Calculated properties

compound & space group & system & theory & mean nearest-neighbour distance [Å] & film thickness measured between the outermost atomic centers [Å] & minimum interatomic distance [Å] \\
\hline
rock-salt InN & Fm-3m & (001) surface, 20.9 Å film & GGA-PBEsol & 2.316 & 18.58 & 2.302 \\